* BaPdSb2 (space group P2_1/m): r²SCAN density of states within about 0.4 eV of the Fermi level 0.364 states/eV per atom
* Heusler TaCo2Al, point defect Sn_Al, on 1 of 8 sublattice sites: HSE06 density of states within about 0.4 eV of the Fermi level 0.152 states/eV per atom, spin polarisation near the Fermi level 60.85 %, net spin moment of the cell 17 μB, largest spin moment on one atom 1.424 μB
* NiAl2O4 spinel: r2SCAN-L density of states within about 0.4 eV of the Fermi level 0.440 states/eV per atom, spin polarisation near the Fermi level -100 %, largest spin moment on one atom 1.598 μB
* La8RuIrPt2 (space group P2/m): TASK density of states within about 0.4 eV of the Fermi level 0.820 states/eV per atom
* BaPtPd2Ga4 (space group R-3m), neutral N interstitial, 32-atom cell: r²SCAN density of states within about 0.4 eV of the Fermi level 0.345 states/eV per atom
* Sn4Si4C5Ge3 (space group P1): r²SCAN (remark: doubtful) density of states within about 0.4 eV of the Fermi level 0.092 states/eV per atom
* LaNiSiN (space group P4/nmm), point defect Va_Ni^0, 32-atom supercell: vdW-DF2 density of states within about 0.4 eV of the Fermi level 0.437 states/eV per atom
* UFeSi (space group Pnma), point defect Fe_Si^0, 24-atom supercell: PBEsol density of states within about 0.4 eV of the Fermi level 1.498 states/eV per atom, spin polarisation near the Fermi level 6.05 %, net spin moment of the cell 2.32 μB, largest spin moment on one atom 0.639 μB
* Mg2ZrPt9 (space group P4/mmm), point defect Pd_Pt (site 1 of 4), on 1 of 18 sublattice sites: PBEsol density of states within about 0.4 eV of the Fermi level 0.680 states/eV per atom
* L10 NbIr, point defect Ge_Ir, on 1 of 16 sublattice sites: HSE06 density of states within about 0.4 eV of the Fermi level 0.576 states/eV per atom
* Mo3IrPtAl3 (space group R3), point defect Va_Ir^0, 32-atom supercell: r²SCAN density of states within about 0.4 eV of the Fermi level 0.680 states/eV per atom
* Ba3Pt7B2 (space group C2/m), point defect Va_Pt^0 (13-fold site), 36-atom supercell: r2SCAN+SOC density of states within about 0.4 eV of the Fermi level 0.294 states/eV per atom
* TiAl3-type TaPd3, point defect Mo_Pd (site 1 of 2), on 1 of 27 sublattice sites: HSE12s density of states within about 0.4 eV of the Fermi level 0.344 states/eV per atom
* Pd5Zn6 (space group C2/m), point defect Pt_Pd (site 3 of 3), on 1 of 15 sublattice sites: HSEsol density of states within about 0.4 eV of the Fermi level 0.233 states/eV per atom
* HfZrTi4N6 (space group P3m1), point defect Hf_Ti^0 (site 1 of 4), 48-atom supercell: r²SCAN density of states within about 0.4 eV of the Fermi level 0.387 states/eV per atom
* RhCo3Al4 (space group P4/mmm), point defect Ni_Rh, on 1 of 4 sublattice sites: r²SCAN (remark: doubtful) density of states within about 0.4 eV of the Fermi level 0.299 states/eV per atom, spin polarisation near the Fermi level 22.34 %, net spin moment of the cell 1.317 μB, largest spin moment on one atom 0.624 μB
* LaTi15Ni8 (space group Imm2): LDA density of states within about 0.4 eV of the Fermi level 1.524 states/eV per atom
* A15 V3Ge, point defect Pb_V, on 1 of 24 sublattice sites: r²SCAN density of states within about 0.4 eV of the Fermi level 0.855 states/eV per atom
* Ta3WC4 (space group C2/m): LDA density of states within about 0.4 eV of the Fermi level 0.352 states/eV per atom
* Si6GeSn5 (space group Cm), neutral Si-on-Sn antisite (site 4 of 5), 36-atom cell: AM05 density of states within about 0.4 eV of the Fermi level 0.110 states/eV per atom
* Ti4PdS8 (space group C2/m), point defect Va_S^0 (site 2 of 3), 26-atom supercell: GFN1-xTB (tight binding) density of states within about 0.4 eV of the Fermi level 1.914 states/eV per atom
* MnAl (space group Pm-3m), point defect Sb_Al, on 1 of 16 sublattice sites: PBEsol density of states within about 0.4 eV of the Fermi level 1.005 states/eV per atom, spin polarisation near the Fermi level -76.48 %, net spin moment of the cell 27.24 μB, largest spin moment on one atom 1.833 μB
* LaScRu2O6 (space group R3): PBEsol density of states within about 0.4 eV of the Fermi level 0.536 states/eV per atom, spin polarisation near the Fermi level -40.33 %, largest spin moment on one atom 0.674 μB
* MgCuSnS4 (space group Imma): r2SCAN-L density of states within about 0.4 eV of the Fermi level 0.699 states/eV per atom
* Pt2Al3 (space group P-3m1), point defect Li_Pt, on 1 of 12 sublattice sites: HSE06 density of states within about 0.4 eV of the Fermi level 0.169 states/eV per atom
* AuAl (space group P-31m), point defect Tl_Al, on 1 of 18 sublattice sites: OFR2 density of states within about 0.4 eV of the Fermi level 0.217 states/eV per atom
* ZrReSe4, point defect Bi_Re in a sheet, on 1 of 6 sublattice sites: r²SCAN density of states within about 0.4 eV of the Fermi level 0.365 states/eV per atom
* Nb3Co (space group Pm-3n): PBEsol density of states within about 0.4 eV of the Fermi level 1.044 states/eV per atom, shear modulus (Hill average) 89.22 GPa, Young's modulus (Hill average) 234.2 GPa, elastic constant C11 401.0 GPa, elastic constant C12 111.8 GPa, elastic constant C44 63.90 GPa
* LaZrNi8B2 (space group P6/mmm), point defect La_Ni^0 (6-fold site), 36-atom supercell: r²SCAN density of states within about 0.4 eV of the Fermi level 0.540 states/eV per atom
* CrAu3 (space group I4/mmm), neutral Cr vacancy, 32-atom cell: PBEsol density of states within about 0.4 eV of the Fermi level 0.370 states/eV per atom, spin polarisation near the Fermi level 0.87 %, net spin moment of the cell 4.3 μB, largest spin moment on one atom 3.644 μB
* Sr2MgCu3As4 (space group P-4m2), point defect Va_Cu^0 (5-fold site), 40-atom supercell: r²SCAN density of states within about 0.4 eV of the Fermi level 0.209 states/eV per atom
* ordered Mg0.75Zn0.25Pt (space group C2/m), point defect In_Mg (next to 8 Pt and 4 Zn), on 1 of 12 sublattice sites: HSEsol (remark: doubtful) density of states within about 0.4 eV of the Fermi level 0.202 states/eV per atom